Simulation summary

Compound; Case; Theory; Remark; Result
elementary step Hf(CH2)(CH3)* → Hf(CH3)* + CH2* on HfN(100) with mixed Hf/N termination; -; rev-vdW-DF2; this method puts whole depositions too far uphill; reaction energy (each species adsorbed separately) 1.52 eV
gaseous SiF2; name: silicon difluoride; G0W0@ωB97X-D3(BJ)//ωB97X-D3(BJ); not checked against measurements; binding energy of occupied level 7 (counted from the highest, with levels of like energy grouped) 37.6 eV
reaction Ir(acac)(CO)2* → Ir(acac)(CO)* + CO* on Ir(211) precovered with 7.7 CO per nm²; 1.82 nm² cell, acac: acetylacetonate; harmonic transition-state theory on r2SCAN+rVV10//rev-vdW-DF2; "the same calculation in rev-vdW-DF2 missed its lab check on clean surfaces' barriers; may be too fast, as any rise to the separated fragments isn't counted"; log10 of the reaction probability per collision from the gas (300 °C, if the layer doesn't block it) 0.0
bare MgO(100); one impact of a neutral 50 eV Ar atom, incident along the normal, on a line that passes 1.09 Å from O at the top and 1.11 Å from Mg at the top, slab at 0 K, depths below the host's highest atom, negative above it; r2SCAN molecular dynamics; one trajectory, not a mean; "depth of the projectile (at 0.8 fs) -3.87 Å; depth of the projectile (at 5 fs) -3.22 Å; depth of the projectile (at 9.2 fs) -2.57 Å; depth of the projectile (at 13.4 fs) -1.92 Å; depth of the projectile (at 17.8 fs) -1.28 Å; depth of the projectile (at 21.9 fs) -0.77 Å"